Computed values

compound & symmetry & system & method & remark & result \\
\hline
InN & P6$_3$mc, No. 186 & substitutional Mn solute on the In site at the (0001) growth fault (I1), in the q = -1 charge state & r2SCAN meta-GGA & not checked against measurements; the charge may not stay on the guest & dopant segregation energy at the site closest to the fault plane, taken from the side of the polar fault with the lower dopant energy, negative values meaning segregation is favored 0.076 eV; dopant segregation energy at the most favorable site near the fault, taken from the side of the polar fault with the lower dopant energy, negative values meaning segregation is favored -0.004 eV \\
tetragonal HfH$_2$ & - & crystal structure from r2SCAN & r2SCAN with spin–orbit coupling & - & Sharvin conductance per unit area through the (001) plane 0.339 ×10¹⁵ S/m²; Sharvin conductance per unit area through the (100) plane 0.331 ×10¹⁵ S/m²; Sharvin conductance per unit area through the (110) plane 0.314 ×10¹⁵ S/m²; Sharvin conductance per unit area through the (101) plane 0.335 ×10¹⁵ S/m²; Sharvin conductance per unit area through the (111) plane 0.331 ×10¹⁵ S/m² \\
Cl in place of one W atom 5.1 Å below the Si-terminated tetragonal WSi2(112) surface & - & Cl relaxes off the site & RPBE on rescaled rev-vdW-DF2 geometries & the same calculation in rev-vdW-DF2 missed its lab check on pure metals & Cl-for-W substitutional energy with μ(Cl) = E(HCl, gas) − ½E(H$_2$, gas) and μ(W) = E(solid W) per atom 6.59 eV \\
free-standing (112) slab of tetragonal (P42/nmc) Hf$_{0.5}$Zr$_{0.5}$O$_2$ with 16 cation layers & - & indices based on a 3.6 × 3.6 × 5.2 Å unit cell, layered Hf/Zr ordering, bare surfaces & r2SCAN+rVV10 & not checked against measurements & energy of the parent bulk crystal relative to the bulk monoclinic (P21/c) phase 94.9 meV per cation \\